RPBE against the same mixture run on MgHg2 (#139), compare: mixture finished: E_RPBE(compound) − E_RPBE(competing-phase mixture) = 116 meV atom⁻¹
r2SCAN run on Hf2Fe3Co3B4 (#191) finished: formation enthalpy = -0.4 eV atom⁻¹
PBE run on NbReNi2B2 (#26) finished: net magnetic moment μ = 0.0 μ_B/atom
r2SCAN+rVV10 run on ordered Cs3TeBr0.5Cl0.5 (#99) finished: net magnetic moment μ = 0.0 μ_B/atom
r2SCAN run on Li2CaN2 (#139) finished: calculated density = 2.85 g/cm³, decomposition energy (negative if stable) = 179 meV atom⁻¹, cohesive energy Ec = 3.40 eV atom⁻¹
r2SCAN+rVV10 run on GeH4 (#141) finished: net magnetic moment μ = 0.0 μ_B/atom
r2SCAN+rVV10 run on Na4OI2 (I4/mmm) finished: formation enthalpy = -1.5 eV atom⁻¹
r2SCAN+rVV10 run on SrSiO2Se (#8) finished: calculated density = 3.69 g/cm³, decomposition energy (negative if stable) = 195 meV atom⁻¹, cohesive energy Ec = 5.62 eV atom⁻¹
r2SCAN+rVV10 run on Y3SnBr5 (#12) finished: formation enthalpy = -1.8 eV atom⁻¹
r2SCAN run on MnCo2Pt (#139) finished: net magnetic moment μ = 2.0 μ_B/atom
r2SCAN run on perovskite SrRhO3 (#62) finished: formation enthalpy = -1.8 eV atom⁻¹
r2SCAN run on Mn5As4 (#193) finished: theoretical band gap Eg = 0.0 eV